Simulation summary

r2SCANh gives double perovskite Ca₂ScNbO₆ an ε(0) of 34.2.
r2SCANh predicts that MgHgZn₂S₄ in I4̄2m has an ε(0) of 9.5.
r2SCANh predicts that Ba₂Nb₂TeO₁₀ in Pbca has an ε(0) of 15.6.
r2SCAN0 predicts that monoclinic dysprosium oxide in C2/m has an ε(0) of 19.6. In experiments on Dy2O3 (cubic, Ia-3), the static permittivity is 13.1 (bulk value).
r2SCANh predicts that CeZr₆O₁₄ in Pmm2 has an ε(0) of 53.3.
r2SCAN+U, with HSE06's ε∞ gives tetragonal PbVO₃ an ε(0) of 15.7.
r2SCAN predicts that scandium aluminate perovskite in Pnma has an ε(0) of 18.1.
r2SCAN+U, with HSE06's ε∞ gives CaCoSi₂O₆ in C2/c an ε(0) of 8.4. In experiments on CaCoSi2O6 (C2/c), the static permittivity is 8.94 (ceramic, at 1 MHz, 93.6% dense, not porosity corrected).